compound & space group & system & theory & remark & result \\
\hline
monoclinic hafnium oxide & - & interstitial tantalum ($\mathrm{Ta_{i}}$) & HSE06 & a lower state may be missing; spin-orbit coupling matters here, and is left out; less sure for a partly filled d or f shell; an unsure finite-size correction; the host's gap may be too narrow; this method missed its lab check & transition level above valence band (+5/+4) 2.24 eV; transition level below conduction band (+5/+4) 3.44 eV \\
adsorbed Au adatom on a free-standing single puckered layer of SnS & - & - & rev-vdW-DF2 & such values missed their lab check & transition level above valence band (+1/0) 0.43 eV; transition level below conduction band (+1/0) 1.08 eV; transition level relative to the vacuum level (+1/0) -4.36 eV; transition level above valence band (0/-1) 0.62 eV; transition level below conduction band (0/-1) 0.88 eV; transition level relative to the vacuum level (0/-1) -4.17 eV \\
alpha-beryllium oxide & - & antimony incorporated on the beryllium sublattice ($\mathrm{Sb_{Be}}$) & HSE06 & the host's gap may be too narrow & transition level above valence band (+1/0) 5.90 eV; transition level below conduction band (+1/0) 3.67 eV; transition level above valence band (0/-1) 6.46 eV; transition level below conduction band (0/-1) 3.11 eV \\
zinc-blende gallium arsenide & F-43m & phosphorus incorporated on the gallium sublattice ($\mathrm{P_{Ga}}$), net magnetization 1 μB (q = +1), 0 μB (q = 0), metastable geometry for q = 0 & r²SCAN & the same atoms are lower as another defect; this method missed its lab check & transition level above valence band (+1/0) 0.73 eV; transition level below conduction band (+1/0) 0.22 eV \\
diamond cubic silicon & - & aluminum-vacancy complex ($\mathrm{V_{Si}}$–$\mathrm{Al_{Si}}$), N↑ − N↓ equivalent to 2 μB at q = -1 and 1 μB at q = -2 & HSE06 & the spin is unsure; it has rearranged away from the named sites & transition level above valence band (-1/-2) 0.89 eV; transition level below conduction band (-1/-2) 0.25 eV \\
interstitial Bi in organosilicate glass (SiCOH) with a CH3/Si ratio of 2/3 & - & average of the lowest-energy sites of the cells & HSE06 on r2SCAN geometries & not checked against measurements; the glass is a bond-switching model & transition level above valence band (+2/+1) 1.46 eV; transition level above valence band (+1/0) 3.31 eV; transition level above valence band (0/-1) 5.55 eV \\
β-silicon nitride & - & yttrium incorporated on the silicon sublattice ($\mathrm{Y_{Si}}$), net magnetization 1 μB (q = -2), 0 μB (q = -3), metastable geometry for q = -2 & r²SCAN & one charge is never the lowest (negative U); this method missed its lab check & transition level above valence band (-2/-3) 4.43 eV; transition level below conduction band (-2/-3) 0.56 eV \\
N_Si defect in a free-standing WSi$_2$N$_4$ monolayer & - & - & dielectric-dependent range-separated hybrid r2SCAN & an unsure charge correction; such values missed their lab check & transition level above valence band (-1/-2) 2.38 eV; transition level below conduction band (-1/-2) 0.88 eV; transition level relative to the vacuum level (-1/-2) -3.41 eV \\